Computed values

Crystal & System & Functional & Remark & Quadrupole coupling C_Q of ¹⁷O [MHz] & Field-gradient asymmetry η \\
\hline
am-InGaZnO$_4$ & O atom (bonded to 2 Ga and 1 Zn at 1.82 to 2.06 Å), defect-free, quenched sample 4 & DFT (r2SCAN) & such values missed their lab check; a learned potential made the glass & 4.90 & 0.48 \\